First-principles data

Within r2SCAN, the Bi$_\text{Hf}$ defect in a-HfO$_2$ (mean across sites) (remark: the same calculation in HSE06 failed its lab check; a learned potential made the glass) is found to have a transition level above valence band (+1/0) of 1.01 eV, a transition level above valence band (0/-1) of 0.82 eV, a transition level above valence band (-1/-2) of 4.03 eV and a transition level above valence band (+1/-1) of 0.92 eV.